{"compound": "amorphous Al2O3 with 7.2 OH per nm²", "system": "surface Al atom (bonded to 5 O, and to N of the adsorbate; 1.8 Å below the adsorbate-free surface's top heavy atom) beside intact adsorbed SiH(NMe2)3, coverage 0.90 per nm²", "method": "r²SCAN ΔSCF on r²SCAN+rVV10 geometries", "remark": "its lab check passed, but had no case like this; one small patch, and a learned potential made the glass; the surface is metastable, as it has a lower form", "ΔE_B(Al 2p3/2) relative to the substrate line [eV]": 0.64, "initial-state contribution to the substrate-referenced aluminum 2p3/2 binding-energy shift [eV]": 0.68, "final-state (screening) contribution to the Al 2p3/2 binding energy shift from the substrate line [eV]": -0.04}